Simulation summary

Crystal  Space group  Theory  Resistivity–mean free path product along the worst axis [×10⁻¹⁶ Ω m²]
BiPtAlO6  P-31c  r2SCAN  285
Li3Ga2  R-3m  r2SCAN  18.1
Sr2AuSi  P21/m  r2SCAN  53.3
NbHfC₂  R3̄m  r2SCAN  11.0